Calculated properties

- bare (100) face of TiN, reaction EtSH → SH* + C2H5* (EtSH = ethanethiol), 1.16 nm² cell: r²SCAN+rVV10 dTS(C–S) of the bond cleaved in the reaction 2.51 Å, lower bound on the imaginary frequency of the transition state 281 1/cm
- bare W(110) slab, reaction PhSH → S* + C6H5* + H* (in which further bonds part too; PhSH = benzenethiol), 1.13 nm² cell: r²SCAN+rVV10 dTS(C–S) of the bond cleaved in the reaction 2.11 Å, lower bound on the imaginary frequency of the transition state 402 1/cm